Computed values

TiN(001)/a-ZrO2/TiN(001) (+5.2 O/nm²), Zr atom (bonded to 5 O at 2.08 to 2.18 Å, 1 F at 2.24 Å and 1 N at 2.73 Å; bonded to the added F; 2.7 Å into the amorphous ZrO2 from the electrode's outer plane) at F on O's site (1.9 Å into the amorphous ZrO2 from the electrode's outer plane) in a stack / PBEsol ΔSCF on r²SCAN geometries (remark: atoms' shifts narrowly missed their lab check; one small model of the interface; a final state screened by an electron from the metal, up to 1 eV under the poorly screened one; the oxide's binding energies are probably too high) / Fermi-referenced Zr 3d binding energy of the solid minus the vacuum-referenced value for ZrF4 gas -8.80 eV